{"formula": "Ru(0001) slab with an ordered (2×2) overlayer of O adatoms in threefold hcp positions (¼ monolayer)", "case": "surface Ru atom (bonded to O and 9 Ru, and to Cl of the adsorbate; 1.1 Å below the adsorbate-free surface's top heavy atom) beside intact adsorbed TiCl4, surface coverage 0.99 nm⁻²", "xc": "r2SCAN+rVV10", "remark": "partly dissociated, with a bond stretched by over 18%; at best metastable, as a reacted form is lower; a bond of the surface opens", "bond length Ru-O [Å]": 2.02, "shortest bond length Ru-Ru [Å]": 2.55, "longest bond length Ru-Ru [Å]": 2.87, "bond length Ru-Cl (to the adsorbate) [Å]": 2.70}
{"formula": "bare RuAl(110)", "case": "Ru atom (bonded to 4 O, and to 2 Al and 2 Ru of the surface) of intact adsorbed RuO4, coverage 1.00 per nm²", "xc": "r2SCAN+rVV10", "remark": "partly dissociated, with a bond stretched by over 18%; at best metastable, as a reacted form is lower", "bond length Ru-O [Å]": 2.05, "bond length Ru-Al (to the surface) [Å]": 2.34, "bond length Ru-Ru (to the surface) [Å]": 2.62, "height above the adsorbate-free surface's top heavy atom [Å]": 1.5}